Calculated properties

[HSE06 ΔSCF on r2SCAN+rVV10 geometries] hydroxylated (0001) surface of hexagonal La₂O₃ with 10.0 OH groups per nm², Ti atom (in Cl3Ti; bonded to 3 Cl, and to 3 O of the surface) of the adsorbed product of the step O-H* + TiCl4 → O-TiCl3* + HCl, surface concentration Γ = 0.83 nm⁻² (remark: its lab check passed, but had no case like this; one of several forms of this termination; the surface is metastable, as it has a lower form; its calibration, in a metal, may not carry over; the product may have lower forms; a little less sure, as it converged slowly; less sure for a transition metal in a compound): BE(Ti 2p3/2) relative to E_vac of the surface prior to adsorption (single-line experimental calibration) = 461.45 eV